First-principles data

* GeMoS₂Se₂ (space group Cm): rev-vdW-DF2 V/N 21.0 Å³ per atom
* Na3BrI2 (space group P-3m1), +1% biaxial strain in the (0001) plane: PBE V/N 32.5 Å³ per atom
* Ga₆P₅As (space group P4̄m2), -1% uniaxial strain along [100]: GFN1-xTB (tight binding) V/N 22.6 Å³ per atom
* HfPdSi4 (space group Amm2), at 4 GPa: PET-OMAD-S (machine-learned potential) (remark: doubtful: it relaxed to a cell whose proportions differ from the given one's by over 8%) V/N 14.5 Å³ per atom
* Ga₄AsP₃ (space group P4̄3m), -1.2% uniaxial strain along [110]: GFN1-xTB (tight binding) V/N 22.7 Å³ per atom
* Al3FeCo2Ni2 (space group I4mm), +0.8% uniaxial strain along [100]: MACE-MPA-0 (machine-learned potential) V/N 11.9 Å³ per atom
* SnMoS₄ (space group P6̄m2), at 0.5 GPa: optB88-vdW V/N 20.4 Å³ per atom
* SrHfNi₂Sb₂ (space group R3m), +2% uniaxial strain along [1-100]: PBEsol V/N 21.5 Å³ per atom